{"formula": "2H-tungsten disulfide", "sg": "P6₃/mmc", "case": "Ti_W defect, 2H polytype, at the measured lattice, charge 0, atom: S with 2 W at 2.39 Å and 1 Ti at 2.40 Å, 2.4 Å from the defect", "xc": "DFT (r2SCAN)", "QTAIM atomic charge of S in the ground state [e]": -0.74}